According to transition-state theory on optB88-vdW//r²SCAN+rVV10 (no better than guessing on published processes), the initial uptake of dichlorobis(cyclopentadienyl)hafnium after the inhibitor acetic acid (100 Pa; a full layer wherever it stays) on clean tungsten (110) versus OH-terminated amorphous SiO2 (4.1 OH/nm²) (p_precursor = 10 Pa) (remark: r2SCAN+rVV10 missed its lab check on sticking probabilities; first steps on ideal surfaces, not a film's selectivity; one patch of a glass that a learned potential made; the limits are for a further step that takes 1 s or no time; the reference surface relaxed to a lower form; the slab has a lower form; this approach missed its lab check on selectivity; uptake on SiO2 is rough; uptake on W(110) may be too low) has a lower limit of log10 of the uptake-rate ratio W(110)/SiO2 at 150 °C of -44.1 and an upper estimate of log10 of the uptake rate on W(110) relative to SiO2 at 150 °C of -38.2.